Within r2SCAN+D3(BJ), Ga3InTe3Se [P3m1] (+0.75% (0001) biaxial strain) is found to have a calculated bandgap of 0.70 eV. TiSi4C5 [I-4] was studied in r2SCAN meta-GGA, where its calculated bandgap equals 2.18 eV. Li2RbH3 [Immm] was studied in DFT-LDA, where its calculated bandgap equals 2.41 eV. CuIrCaSi2 [I-4m2] was studied in SCAN, where its calculated bandgap equals 0.00 eV.